Calculated properties

Q: What does optB86b-vdW on r2SCAN geometries give for dissolved Au in tungsten carbide WC in #187 (rich limits set by the pure elements or spontaneous vacancies, ignoring other compounds) (remark: not checked against measurements)?
A: The activation energy for interstitial diffusion at equilibrium under W-rich conditions, referenced to the most stable site is 10.26 eV and the activation energy for interstitial diffusion at equilibrium under C-rich conditions, referenced to the most stable site is 10.75 eV.